Simulation summary

Task: estimate the MACE-MPA-0 (machine-learned potential) result for MnTiW₂ (F4̄3m).
Answer: volume per atom 15 Å3/atom